First-principles data

formula  system  theory  remark  log10 of the net turnover frequency in s⁻¹ at 150 °C, neglecting competing reactions  log10 of the net turnover frequency in s⁻¹ at 250 °C, neglecting competing reactions  log10 of the net turnover frequency in s⁻¹ at 350 °C, neglecting competing reactions  log10 of the net turnover frequency in s⁻¹ at 450 °C, neglecting competing reactions
a-SiO<sub>2</sub> surface terminated by OH (4.1 nm⁻²), with Ru(PhEt)(Et-chd) anchored through Ru to the O of a surface O-H group whose H has moved to the Et-chd ligand  reaction Ru(PhEt)(Et-chd·H)* + H2 → RuH(PhEt)(Et-chd·H)* + H* (with that H on an atom that held the fragment), cell footprint 1.45 nm², gas pressure set to 10 Pa  transition-state theory on r2SCAN+rVV10  not checked against measurements; a by-product's leaving isn't counted; a lower path may exist; a product has no bond to the surface, and might desorb; one patch of a glass that a learned potential made; other bonds change too; the precursor's own reaction is doubtful; the product can fall back, so it assumes a further step that takes 1 s; the saddle may be that of another motion; the slab has a lower form; with estimated vibrations  -5.8  -6.5  -7.1  -7.5
amorphous Si3N4 with 4.3 NH2 and 4.3 NH per nm²  reaction N-H* + Ru(EtCp)(NC4H4) → N-Ru(EtCp)* + pyrrole (Ru(EtCp)(NC4H4) = (ethylcyclopentadienyl)(pyrrolyl)ruthenium), 1.16 nm² cell, gas at 10 Pa  transition-state theory on r2SCAN+rVV10  this method missed its lab check on sticking probabilities; its edge-sharing tetrahedra may be unusually reactive; one patch of a glass that a learned potential made; the slab has a lower form  -14.2  -10.8  -8.4  -6.8